formula	symmetry	theory	m$_{h}$* (harmonic average over directions) [mₑ]
HfCa$_{2}$OS$_{3}$	Immm, no. 71	PBEsol	0.495